Computed values

r2SCAN predicts that pyrochlore Ir2Bi2O7 has a volumetric mass density of 11.01 g/cm^3, an energy above the convex hull of competing phases of -9 meV per atom, an E_coh of 4.63 eV/atom and a density of states at the Fermi level of 0.37 per eV per atom.
PBEsol predicts that Ti3Sb [Pm-3n] has a volumetric mass density of 6.45 g/cm^3 and a density of states at the Fermi level of 1.75 per eV per atom.
r²SCAN+rVV10 predicts that BeNaBO3 [Cc, no. 9] has a volumetric mass density of 2.07 g/cm^3, an energy above the convex hull of competing phases of 152 meV per atom and an E_coh of 5.82 eV/atom.
r2SCAN predicts that intermetallic Cd2Pb [Fm-3m, no. 225] has a volumetric mass density of 8.25 g/cm^3, an energy above the convex hull of competing phases of 120 meV per atom, an E_coh of 1.53 eV/atom and a density of states at the Fermi level of 0.28 per eV per atom.
vdW-DF-cx predicts that silver niobium oxide (AgNbO3) [P4mm, no. 99] has a volumetric mass density of 6.62 g/cm^3 and an energy above the convex hull of competing phases of 50 meV per atom. Experiment gives AgNbO3 (phase not stated) a density of 6.8 g/cm³ (theoretical (X-ray) density).
r²SCAN+rVV10 gives NASICON-type KZr2As3O12 a volumetric mass density of 3.62 g/cm^3, an energy above the convex hull of competing phases of -31 meV per atom and an E_coh of 5.44 eV/atom.
r2SCAN gives intermetallic SrZn2 [Imma, no. 74] a volumetric mass density of 5.18 g/cm^3, an energy above the convex hull of competing phases of -11 meV per atom, an E_coh of 1.83 eV/atom and a density of states at the Fermi level of 0.52 per eV per atom.
r2SCAN gives intermetallic TiNiBe4 [F-43m, no. 216] a volumetric mass density of 4.10 g/cm^3, an energy above the convex hull of competing phases of 86 meV per atom, an E_coh of 4.35 eV/atom and a density of states at the Fermi level of 0.07 per eV per atom.
r2SCAN gives barium silver oxide (BaAgO3) [Pm-3m, no. 221] a volumetric mass density of 6.94 g/cm^3, an E_coh of 3.90 eV/atom and a density of states at the Fermi level of 0.595 per eV per atom.
r2SCAN gives lithium holmium nickel boride (LiHo2Ni2B6) [Cmmm, no. 65] a volumetric mass density of 7.37 g/cm^3, an energy above the convex hull of competing phases of 42 meV per atom and a density of states at the Fermi level of 0.23 per eV per atom.
r2SCAN predicts that potassium tantalum telluride (KTaTe2) [P63/mmc, no. 194] has a volumetric mass density of 7.04 g/cm^3, an energy above the convex hull of competing phases of 124 meV per atom and an E_coh of 3.99 eV/atom.
r²SCAN+rVV10 gives Cs2Se2O5 [C2/c, no. 15] a volumetric mass density of 4.24 g/cm^3, an energy above the convex hull of competing phases of 50 meV per atom and an E_coh of 3.72 eV/atom.
r²SCAN+rVV10 gives ordered Ga0.5Al0.5Se [R3m, no. 160] a volumetric mass density of 4.27 g/cm^3, an energy above the convex hull of competing phases of 35 meV per atom and an E_coh of 3.80 eV/atom.
r2SCAN gives samarium bismuth oxide (Sm3BiO7) [Cmcm, no. 63] a volumetric mass density of 7.94 g/cm^3.
r²SCAN+rVV10 predicts that intermetallic Ac4Sn3 [I-43d, no. 220] has a volumetric mass density of 7.97 g/cm^3, an energy above the convex hull of competing phases of -30 meV per atom, an E_coh of 4.56 eV/atom and a density of states at the Fermi level of 0.03 per eV per atom.
r2SCAN predicts that intermetallic CuZn3 [Pmm2, no. 25] has a volumetric mass density of 8.19 g/cm^3, an energy above the convex hull of competing phases of 15 meV per atom, an E_coh of 2.15 eV/atom and a density of states at the Fermi level of 0.21 per eV per atom.